Computed values

Compound, Symmetry, Theory, Result
orthorhombic YPd4P2, No. 65, DFT (r2SCAN), EFG tensor eigenvalue Vzz for Y -5.61 ×10²¹ V/m²; Y quadrupolar asymmetry parameter ηQ 0.32; EFG tensor eigenvalue Vzz for P 4.93 ×10²¹ V/m²; P quadrupolar asymmetry parameter ηQ 0.07
Mn4GeC2As, P-6m2, DFT (r2SCAN), EFG tensor eigenvalue Vzz for As -9.05 ×10²¹ V/m²; As quadrupolar asymmetry parameter ηQ 0.00; unsigned quadrupole coupling constant (QCC) of As 68.0 MHz; highest As NQR frequency 34.0 MHz
SrFe3O(PO4)3, P21/m, r2SCAN+U, EFG tensor eigenvalue Vzz for Sr -4.01 ×10²¹ V/m²; Sr quadrupolar asymmetry parameter ηQ 0.96; unsigned quadrupole coupling constant (QCC) of Sr 29.5 MHz; highest Sr NQR frequency 4.53 MHz
CsBe2InF8, C2/m, DFT (r2SCAN), EFG tensor eigenvalue Vzz for Cs -4.78 ×10²¹ V/m²; Cs quadrupolar asymmetry parameter ηQ 0.79; unsigned quadrupole coupling constant (QCC) of Cs 0.396 MHz; highest Cs NQR frequency 0.079 MHz; EFG tensor eigenvalue Vzz for Be -0.42 ×10²¹ V/m²; Be quadrupolar asymmetry parameter ηQ 0.08
monoclinic Sc4GeAs2S, No. 10, DFT (r2SCAN), EFG tensor eigenvalue Vzz for Ge 2.00 ×10²¹ V/m²; Ge quadrupolar asymmetry parameter ηQ 1; unsigned quadrupole coupling constant (QCC) of Ge 9.50 MHz; highest Ge NQR frequency 1.45 MHz; EFG tensor eigenvalue Vzz for S -0.93 ×10²¹ V/m²; S quadrupolar asymmetry parameter ηQ 0.60
tetragonal CaY2Au2, No. 127, DFT (r2SCAN), EFG tensor eigenvalue Vzz for Ca 3.88 ×10²¹ V/m²; Ca quadrupolar asymmetry parameter ηQ 0.00; unsigned quadrupole coupling constant (QCC) of Ca 3.83 MHz; highest Ca NQR frequency 0.820 MHz; EFG tensor eigenvalue Vzz for Y 5.09 ×10²¹ V/m²; Y quadrupolar asymmetry parameter ηQ 0.26
tetragonal ScNbSi, No. 139, DFT (r2SCAN), EFG tensor eigenvalue Vzz for Sc -2.11 ×10²¹ V/m²; Sc quadrupolar asymmetry parameter ηQ 0.00; unsigned quadrupole coupling constant (QCC) of Sc 11.2 MHz; highest Sc NQR frequency 2.40 MHz; EFG tensor eigenvalue Vzz for Nb 2.79 ×10²¹ V/m²; Nb quadrupolar asymmetry parameter ηQ 0.37
tetragonal BaEuAg2Se2F2, No. 99, DFT (r2SCAN), EFG tensor eigenvalue Vzz for Ag -1.39 ×10²¹ V/m²; Ag quadrupolar asymmetry parameter ηQ 0.93; EFG tensor eigenvalue Vzz for Ba 0.78 ×10²¹ V/m²; Ba quadrupolar asymmetry parameter ηQ 0.00; unsigned quadrupole coupling constant (QCC) of Ba 4.45 MHz; highest Ba NQR frequency 2.22 MHz